Calculated properties

1. Zr-substituted wurtzite Al0.75Sc0.25N (cation-site fraction 6.25%) with compensating cation vacancies (cation-site fraction 2.08%), σ = 0, monodomain, single SQS configuration, Al32Sc12Zr3N48: r²SCAN+rVV10 clamped-ion piezoelectric constant e33 -0.43 C/m², internal-strain part of the piezoelectric constant e33 3.12 C/m², clamped-ion elastic constant C33 375 GPa
2. the transition state of the gas-phase reaction Al(CH3)3 + SiF(OSiH3)3 → Al(CH3)2F + Si(CH3)(OSiH3)3, singlet path; second reactant: a molecular model of a fluoride; surface modeled: silica: ωB97X-D3(BJ) Si-C distance (forming bond) 2.25 Å, Si-C Mayer bond order (forming bond) 0.53
3. H-transfer step from adsorbed BH2 to the Ru(10-15) surface, BH2* → BH* + H*: harmonic transition-state theory on RPBE//rev-vdW-DF2 log10 of the forward rate constant in s⁻¹ (200 °C) 12.0, log10 of the forward rate constant in s⁻¹ (300 °C) 12.2, log10 of the forward rate constant in s⁻¹ (400 °C) 12.4, log10 of the backward rate constant in s⁻¹ (300 °C, per site at unit coverages) 10.0
4. α-cristobalite SiO2(101) at a coverage of 4.9 NH2 nm⁻², band of the scissor of NH2 bonded to Si (3 modes per cell) at the reacting site before the step N-H* + Hf(NEtMe)4 → N-Hf(NEtMe)3* + HNEtMe, 1.6 nm² supercell: PBEsol (remark: such values missed their lab check in r2SCAN+rVV10; one of several forms of this termination) harmonic wavenumber (intensity-weighted mean) 1512 cm-1
5. low-density a-InGaZnO4 (ρ = 5.53 g/cm³), O atom (bonded to 1 In, 1 Ga and 2 Zn; 2.92 Å from the defect) at interstitial H (charge +1; as a hydroxyl; nearest metals Zn at 2.5 Å, In at 2.6 Å, In at 2.6 Å, In at 2.7 Å and Ga at 2.9 Å): HSE06 on r²SCAN geometries (remark: such values missed their lab check; a learned potential made the glass; the sign means little, as η is near 1) quadrupole coupling C_Q of ¹⁷O 2.95 MHz
6. wz-Al0.67Sc0.33N with a cation-site Y concentration of 8.33%, stress-free, single Al28Sc16Y4N48 special quasirandom structure, collective polarization reversal through the hexagonal-BN-like intermediate: r2SCAN spontaneous polarization (half the charge switched along c) 102.3 μC/cm²
7. Mo(110)-(2×1) with 0.5 ML of O in threefold hollow sites, C atom (bonded to 3 H and In; C-In 2.18 Å; one of 2 alike) of intact adsorbed InMe3, θ = 0.89 nm⁻²: r²SCAN ΔSCF on r²SCAN+rVV10 geometries (remark: not checked against measurements; at best metastable, as a reacted form is lower) core-level C 1s binding-energy shift (relative to C bonded to 3 H and In in gaseous InMe3, after adding the adsorbate-free surface's work function) -1.51 eV, initial-state part of the C 1s shift (relative to C bonded to 3 H and In in gaseous InMe3, after adding the adsorbate-free surface's work function) 0.26 eV, final-state (screening) part of the C 1s shift (relative to C bonded to 3 H and In in gaseous InMe3, after adding the adsorbate-free surface's work function) -1.77 eV
8. intermediate in the gas-phase exchange of ligands between TaBr5 and BH3 to give TaHBr4 and BH2Br, singlet, both breaking and forming bonds present: ωB97M-V//ωB97X-D3(BJ) (remark: not checked against measurements) enthalpy at 298 K relative to the separated reactants -75.5 kJ/mol
9. pristine p(2×2)-reconstructed Si(100) with buckled dimers, N atom (bonded to 2 C and Zr, and to Si of the surface; one of 2 alike) of intact adsorbed Zr(NMe2)4, θ = 0.85 nm⁻²: r²SCAN+rVV10 bond length N-C 1.48 Å, bond length N-Zr 2.38 Å, bond length N-Si (to the surface) 1.84 Å, height above the adsorbate-free surface's top heavy atom 1.4 Å
10. H atom adsorbed on Rh(111) at an O precoverage of 6.0 nm⁻², 1.01 nm² surface supercell: rev-vdW-DF2 shortest bond from adsorbate H to surface Rh 1.82 Å
11. fluorinated bixbyite Y2O3(111) with 3.1 F/nm², reaction YCl2* + F* → Y vacancy + YFCl2(g) at a top Y atom (originally bonded to 3 O and 3 F), surface unit cell of 1.94 nm²: ωB97M-V//r²SCAN+rVV10 (remark: not checked against measurements; a state may be metastable) desorption energy of the etch product 9.03 eV
12. SiF4 on amorphous Al2O3 bearing 7.2 nm⁻² F, molecular adsorbate, areal density 0.90 nm⁻²: ωB97M-V//r²SCAN+rVV10 (remark: not checked against measurements; one small patch, and a learned potential made the glass; the surface is metastable, as it has a lower form; at best metastable, as a reacted form is lower in r2SCAN+rVV10; a bond of the surface opens) adsorption energy (negative if bound) -1.07 eV
13. Al [Fm-3m, no. 225], cleavage fracture along a (111) sheet of H_i defects, Γ_H = 7.26 nm⁻² (1 per 2 primitive 2D cells), cell charge q = 0, cleaved between atomic planes spaced by 2.30 Å: PBEsol on rescaled r²SCAN geometries change in the relaxed work of separation per H atom (its segregation energy from the crystal to the new surface, negative if it embrittles) -0.51 eV, relative change in the relaxed work of separation (from the pure crystal's) -29.9 %
14. antiparallel bilayer of GaSe-type AlS on H-MoTe2 in AbA BaaB stacking, stacking listed bottom to top, anions in uppercase, layers strained to a common in-plane lattice constant: rev-vdW-DF2 (remark: not checked against measurements; sensitive to the choice of valence shells) interlayer spacing between the facing atomic planes 3.355 Å
15. MgO [Fm-3m], recoiling Mg atom, bonded to 6 O, 184-atom cell at 0 K, kicked along [0.39 -0.47 -1], 32° from pointing at a bonded neighbour, on a line that passes 1.1 Å from the O atom 1.8 Å ahead, one trajectory after a recoil of 61.6 eV: r²SCAN molecular dynamics time of the highest potential energy 64.6 fs, distance of the struck atom from its site (at the highest potential energy) 3.34 Å, closest Mg-Mg approach in the cell 1.53 Å, closest Mg-O approach in the cell 1.21 Å, closest O-O approach in the cell 1.37 Å
16. monolayer MoS2 with 8.6 S atoms per nm² each replaced by 2 O, surface unit cell of 1.40 nm²: RPBE//r²SCAN+rVV10 (remark: a rebuilt layer, which a real surface needn't reach) shift of the vacuum level from the unmodified surface (against the potential deep in the slab) 1.52 eV
17. TiN(111) capped with a complete NH layer in place of the next N layer, reaction N-H* + MoO2Cl2 → N-MoO2Cl* + HCl, 0.93 nm² surface unit cell: RPBE//r²SCAN+rVV10 (remark: not checked against measurements) reaction energy (from the separated reactants to the adsorbed products) 0.08 eV, reaction energy (from the separated reactants to the separated products) -0.10 eV, desorption energy of the gaseous product -0.18 eV
18. W monomer on W(100): r²SCAN+rVV10 (remark: probably depends on the cell's size; the slab's magnetism may be an artefact) distance to the nearest W atom (at the easiest hop's saddle) 2.37 Å, height above the clean surface's outermost atom (at the easiest hop's saddle) 0.89 Å, Bader charge (at the easiest hop's saddle) -0.30 e, magnitude of its Hirshfeld spin moment (at the easiest hop's saddle) 0.02 μB
19. pair of neutral Cu and W atoms in vacuum, lowest electronic state found, relative to the separated-atom limit: scalar-relativistic CCSD(T) (remark: not checked against measurements; lacks spin-orbit coupling, which matters here) interaction energy (1.1 Å apart) 88.79 eV, interaction energy (1.2 Å apart) 54.44 eV, interaction energy (1.3 Å apart) 33.50 eV, interaction energy (1.4 Å apart) 20.61 eV, interaction energy (1.5 Å apart) 12.54 eV, interaction energy (1.6 Å apart) 7.366 eV
20. hydrogenated amorphous silicon carbonitride (SiCN:H) with 21% H (modelled as Si46N32C26H28), one NH3 molecule, at one cell's bottleneck, in a ring of 9 Si, 4 C and 5 N atoms, centred 1.39 Å from the nearest atom of the undisturbed glass, closest contact H to H 1.69 Å: transition-state theory on r²SCAN+rVV10 (remark: not checked against measurements; the glass is a bond-switching model; may hold only below about 10^0 Pa; for the intact gas, which may also react with the glass; uncertain by an order of magnitude or more; a real film may be far more permeable) log10 of the permeability in mol/(m s Pa) (that cell's, dilute gas, 25 °C) -49.5
21. TiAl [P4/mmm, no. 123], free-standing [100] NW (diameter 0.45 nm), indices of the four-atom cell, 4 atoms per repeat, as Al2Ti2: r2SCAN (remark: not checked against measurements; magnetic here, unlike the bulk, perhaps spuriously) excess energy over the bulk crystal (0 K) 1.933 eV/atom, excess energy per nominal surface area (0 K) 2.19 J/m²
22. gaseous bis(pentamethylcyclopentadienyl)strontium (Sr(C5Me5)2), Sr atom (bonded to 10 C), molecule in vacuo: RPBE ΔSCF on r²SCAN+rVV10 geometries (remark: its lab check passed, but lacked some of these elements) core-level Sr 3d5/2 binding-energy shift (relative to Sr bonded to 10 C in gaseous SrCp2) -0.91 eV
23. wz-AlN with a cation-site Lu concentration of 8.33%, zero stress, one Al44Lu4N48 special quasirandom structure (SQS): HSE06 (remark: the same calculation in r2SCAN+rVV10 missed its lab check) electromechanical coupling kt² 9.5 %
24. β-Si3N4 [P63/m, no. 176], Ge–vacancy complex (Ge_Si–V_N), charge 0, spin 1/2, on the N site with 3 Si at a mean 1.73 Å, about Cs symmetry, nucleus: N with 2 Si at 1.72 Å and 1 Ge at 1.95 Å, 3.02 Å from the atom with the most spin: r²SCAN on HSE06 geometries quadrupole coupling eQVzz/h of ¹⁴N -2.78 MHz, net spin on the atom (in its Voronoi cell) 0.041 electrons
25. unsupported (011) nanosheet comprising 8 cationic layers of orthorhombic Pca21-ZrO2, polar c axis, coverage of 1 NH3 per 38 Å² on each face: PBEsol on r²SCAN+rVV10 geometries (remark: not checked against measurements) energy of the crystal that it was cut from relative to the bulk monoclinic (P21/c) phase 52.3 meV per cation
26. free-standing GeO2(101) thin film (rutile, P42/mnm, 6 cation layers), 2×1 lateral supercell (A = 46 Å²), top and bottom surfaces each carrying 5 H2O: r²SCAN+rVV10 (remark: not checked against measurements; some molecules are loosely bound and turn easily; sensitive to the arrangement of H; the k-mesh can miss a band edge) electron affinity (from the bulk band edge, mean of both faces) 4.49 eV
27. TaNiP [Pnma, no. 62], after r2SCAN structural relaxation, unit cell with b < a < c: LAK + Boltzmann transport with a constant mean free path (remark: the same calculation in r2SCAN missed its lab check) apparent carrier density from the size of the mean Hall coefficient at 295 K 0.405 ×10²² cm⁻³, Hall mobility at 295 K per nm of mean free path 3.67 cm²/(V s)
28. Na adatom on free-standing monolayer 2H-MoTe2: dielectric-dependent range-separated hybrid r²SCAN (remark: such values missed their lab check) transition level above valence band (+1/0) 1.24 eV, transition level below conduction band (+1/0) 0.66 eV, transition level relative to the vacuum level (+1/0) -4.16 eV
29. reaction AcOH(g) + e⁻ → HOCO⁻(g) + CH3(g), parent molecule: acetic acid: B2GP-PLYP-D3(BJ)//ωB97X-D3(BJ) (remark: not checked against measurements) thermochemical threshold energy at 0 K 2.57 eV
30. P(CH3)3 adsorbed on Al-terminated θ-CuAl2(001): optB88-vdW//rev-vdW-DF2 (remark: the same calculation in rev-vdW-DF2 missed its lab check) adsorption energy (negative if bound) -1.22 eV, formation energy (against CH4(g), PH3(g) and H2(g)) 0.12 eV
31. P42/nmc tetragonal ZrO2 containing 6.25% titanium on the metal sites, coherent with the (001) plane of the polar phase at -3% biaxial strain, in its own most stable orientation, one SQS supercell (Zr30Ti2O64): LDA (remark: not checked against measurements) mean optical permittivity 5.67
32. HfO2 [P21/c, no. 14], baddeleyite polymorph, lattice parameters ordered a < b < c, monoclinic angle 100°: RPBE lattice constant a 5.199 Å, lattice constant b 5.238 Å, lattice constant c 5.393 Å, cell angle β 99.74 degrees